clean RuAl(110) slab, surface Al atom (bonded to 6 Ru and 3 Al, and to O of the adsorbate; 0.1 Å above the adsorbate-free surface's top heavy atom) beside intact adsorbed HCHO, 1.00 nm⁻² coverage by r2SCAN+rVV10 -> Al-Ru bond length (min) 2.52 Å, d_max(Al–Ru) 2.76 Å, d_min(Al–Al) 2.91 Å, maximum bond distance r_max(Al–Al) 2.99 Å, distance from surface Al to the bonded O atom of the adsorbate 1.89 Å